Calculated properties

Crystal & Symmetry & Theory & Frequency of the strongest IR mode [cm-1] & Band strength A of the most intense IR absorption [km/mol] & Infrared intensity sum [km/mol] & Maximum polar-mode LO frequency ω_LO [cm-1] \\
\hline
MgCaSrSi2O7 & P21 & r2SCAN & 1005 & 1109 & 6961 & 1086 \\
SnCrBiO6 & P42nm & r2SCAN+U and HSE06 & 461 & 2103 & 6951 & 712 \\
NiPr2BaO5 & Immm & r2SCAN+U and HSE06 & 301 & 1471 & 6860 & 712 \\
In2Sr3F12 & P4/mbm & r2SCAN & 197 & 850 & 3625 & 490 \\
yttrium selenite (Y2(SeO3)3) & P-1 & r2SCAN & 670 & 1836 & 8966 & 926 \\
AuBi2F12 & P-1 & r2SCAN+rVV10 and HSE06 & 421 & 508 & 2474 & 610 \\
Sm2MgIrO6 & P21/c & PBEsol+U & 597 & 993 & 7797 & 668 \\
Cr2F7 & Imma & r2SCAN+U and HSE06 & 497 & 1233 & 3817 & 815 \\
Sc2ZnS4 & Fd-3m & r2SCAN & 236 & 3055 & 4432 & 400 \\
CuC2O2N2H10Cl2 & P-1 & r2SCAN+rVV10 and HSE06 & 3382 & 628 & 2536 & 3392 \\
PtAgF6 & P-1 & r2SCAN and HSE06 & 563 & 461 & 1779 & 643 \\
RbGdO2 & R-3m & r2SCAN and HSE06 & 216 & 2031 & 2626 & 501 \\